| crystal | symmetry | case | experiment | theory | calculated band gap [eV] |
|---|---|---|---|---|---|
| tetragonal CuYC | P4$_{2}$/mmc | - | - | LDA+SOC | 0.0 |
| tetragonal TlCs$_{2}$Cl$_{5}$ | I4mm | (100) face, 15.4 Å film | - | DFT-HSE06 | 3.6 |
| ScZrSnC | P63mc | (11-20) surface, 5.0 Å film | - | DFT-HSE06 | 0.0 |
| hexagonal In$_{2}$SeS | P6$_{3}$mc | 2D slab, 4 layers | - | HSE06+D3 | 1.7 |
| hexagonal InPt$_{2}$Tb | P6$_{3}$/mmc | - | - | HISS | 0.0 |
| hexagonal GaInSeTe | P6$_{3}$mc | - | - | HISS+SOC | 1.6 |
| monoclinic GaAgOS | P2$_{1}$/c | - | - | DFT-HSE06 | 1.9 |
| hexagonal GaPd$_{2}$Sr | P6$_{3}$/mmc | (10$\bar{1}$0) face, 3.8 Å film | - | DFT-r2SCAN | 0.0 |
| tetragonal Cd$_{2}$Cu$_{9}$Ca | P4/mbm | (100) face, 4.1 Å film | - | DFT-HSE06 | 0.0 |
| Ti2Pt2Pd | P4/mbm | - | - | HISS+SOC | 0.0 |
| monoclinic Cu$_{9}$Ca$_{2}$Sr | C2/m | - | - | DFT-HSE06 | 0.0 |
| tetragonal PtRh$_{4}$Ti$_{5}$ | P4/mmm | (101) face, 11.4 Å film | - | HISS | 0.0 |
| tetragonal GaIn$_{4}$P$_{4}$As | I$\bar{4}$m2 | - | - | PBEsol+D3 | 0.5 |
| hexagonal Pt$_{6}$CaB$_{2}$ | P6/mmm | (10$\bar{1}$1) face, 3.6 Å film | - | DFT-PBEsol | 0.0 |
| Sr3MgPd3 | Cmcm | - | - | DFT-PBEsol | 0.0 |
| A15 molybdenum | - | (001) face, 3.1 Å film | bulk Mo (Im-3m): band gap 0 eV (a metal, no gap) | DFT-r2SCAN | 0.0 |
| orthorhombic Sn$_{2}$RhCa | Cmcm | (001) face, 11.2 Å film | - | r2SCAN+SOC | 0.0 |
| rhombohedral FeNi$_{3}$ | R$\bar{3}$m | (11$\bar{2}$0) face, 6.2 Å film | - | HSE12s | 0.0 |
| orthorhombic Cd$_{2}$MgS$_{3}$ | Immm | - | - | DFT-HSE06 | 1.7 |
| monoclinic Ni$_{3}$FeP$_{2}$ | C2/c | (110) face, 13.5 Å film | - | DFT (LDA) | 0.0 |
| tetragonal AlInCu$_{2}$S$_{4}$ | I$\bar{4}$2m | (100) face, 10.8 Å film | - | DFT-HSE06 | 1.7 |
| orthorhombic RbFr$_{4}$Br$_{5}$ | Immm | - | - | DFT-HSE06 | 5.0 |
| AgIr$_{2}$Mg$_{3}$ | - | (110) slab, about 11 Å thick (on the ordered crystal's own axes), with Cu for the outermost Ag | - | BEEF-vdW | 0.0 |
| monoclinic Au$_{6}$RhZr$_{2}$ | C2/m | - | - | vdW-DF2 | 0.0 |
| trigonal AlCuPt | P$\bar{3}$m1 | - | - | vdW-DF2 | 0.0 |
| orthorhombic SnPtS | Pca2$_{1}$ | (100) face, 12.2 Å film | - | HSE12 | 0.7 |
| K2NaLiAg4I8 | P222 | - | - | DFT-HSE06 | 2.8 |
| tetragonal AlNi$_{2}$V | P4/mmm | (110) face, 3.7 Å film | bulk AlNi2V (Heusler, Fm-3m): band gap 0 eV (a metal, no gap) | DFT-r2SCAN | 0.0 |
| rhombohedral Cr$_{2}$SrK$_{2}$O$_{8}$ | R$\bar{3}$m | - | - | MN12-SX | 4.5 |
| orthorhombic PdY$_{2}$Ge | Amm2 | (010) face, 11.6 Å film | - | HSE12 | 0.0 |
| NaNbRhIn | F-43m | - | - | DFT-HSE06 | 1.1 |
| tetragonal AgCs$_{5}$O$_{2}$Te | P4/mmm | - | - | MS2 | 1.5 |